First-principles data

α-cristobalite SiO2(101) surface with 4.9 single silanol groups per nm², band of the O-H stretch of weakly hydrogen-bonded OH bonded to Si (the lower in wavenumber of 2 such; one mode per cell) at the reacting site after the step O-H* + MoOCl4 → O-MoOCl3* + HCl, 1.6 nm² cell
functional: rev-vdW-DF2
remark: the product may have lower forms
mean length of the stretching bonds: 0.979 Å

Si(100)-(2×1), with one Cl on each dimer atom, band of the Si-Cl stretch of Cl bonded to Si (mixed with the motion of the slab's own bonds; the higher in wavenumber of 2 such; one mode per cell), 1.2 nm² cell
functional: PBEsol
mean length of the stretching bonds: 2.062 Å

β-Si3N4(0001) covered with NH2 (6.0 nm⁻²) and NH (6.0 nm⁻²), band of the antisymmetric C-H stretch of CH3 bonded to Si (4 modes per cell) at the reacting site after the step N-H* + SiMe3Cl → N-SiMe2Cl* + CH4, 1.5 nm² cell
functional: HSE06-D3(BJ)
remark: the product may have lower forms
mean length of the stretching bonds: 1.093 Å